Calculated properties

crystal	symmetry	functional	result
V₂MoO₆F₄	#4	r2SCAN+rVV10	atomic volume 12.5 Å³ per atom
MoSb₂O₆	#2	r2SCANh	net spin moment 0.00 Bohr magnetons per atom